Simulation summary

Compound & Symmetry & Method & Density [g/cm³] & Energy above competing phases [meV/atom] & Cohesive energy [eV/atom] & States at Fermi level [per eV per atom] \\
\hline
tetragonal Li5Hg3 & P4/mmm & r2SCAN+rVV10 & 7.65 & 13 & 1.61 & 0.33 \\